Calculated properties

Task: estimate the r2SCAN on r2SCAN+rVV10 geometries result for a Cl atom (bonded to Mo; accepting an H bond from O; one of 3 alike) of intact adsorbed MoCl5 on (111) surface of TiN with a full oxygen overlayer where the next nitrogen layer would lie and hydrogen on every third oxygen atom (adsorbate coverage of 1.08 per nm²) (remark: an idealized termination; may be in another magnetic state; a bond of the surface opens).
Answer: Bader atomic charge q(Cl) in the electronic ground state -0.53 e, final-state Bader charge of Cl, including the core-hole charge 0.04 e, extra electrons in the adsorbate's Bader volumes with the core hole relative to the ground state (overestimate of charge transfer) 0.80 and difference between the highest and lowest initial-state Cl 2p3/2 shifts of like atoms 0.14 eV